{"compound": "NaSrCa₂Nb₄O₁₂", "space_group": "Pm", "method": "r2SCAN, from the optical spectrum", "intraband plasma frequency [eV]": 3.96}